Calculated properties

Compound  Symmetry  Theory  Remark  Result
tetragonal Ni2PtSc  P4/mmm  r2SCAN  -  modulus of the Ni atomic spin moment with SO coupling 0.41 μ_B; total spin magnetization with SOC 0.66 μB per formula unit
rhombohedral Sc2Th  R-3m  r2SCAN  -  total DOS at the Fermi energy calculated with SOC 1.39 per eV per atom
orthorhombic CuMgSe3Y  Cmcm  r2SCAN  -  energy above the ground-state hull 104 meV/atom; atomisation energy per atom 4.23 eV per atom; ρ 5.23 g/cc
PmBN2  R-3c  r2SCAN  4f levels left out  calculated bandgap 2.6 eV